We ran r²SCAN+rVV10 on pyridine adsorbed on α-cristobalite SiO2(101) with 4.9 single silanols per nm² (adsorbed without dissociation, 0.61/nm²) and found that its shortest hydrogen bond (O-H···N, from the surface's H to the acceptor) is 1.60 Å.

We ran RPBE//r²SCAN+rVV10 on the reaction hexyne → C6H9* + H* (by C-H scission; hexyne = 3-hexyne) on pristine Pt(111) (1.07 nm² supercell) (remark: r2SCAN+rVV10 missed its lab check on barriers; its electronic state is in doubt) and found that its activation barrier (from the adsorbed state) is 1.13 eV and its transition-state energy (relative to the separated reactants) is -0.18 eV.

When 2H-WSe₂ (monolayer, free-standing), defect: CH₂_Se is calculated with HSE06 (remark: such values missed their lab check), the transition level above valence band (0/-1) is 2.21 eV, the transition level below conduction band (0/-1) is -0.14 eV and the transition level relative to the vacuum level (0/-1) is -3.26 eV.

When a single H atom adsorbed on a suspended h-BN monolayer is calculated with r²SCAN+rVV10 (remark: not checked against measurements), the binding energy of the free neutral atom to the sheet (positive if bound) is 0.07 eV.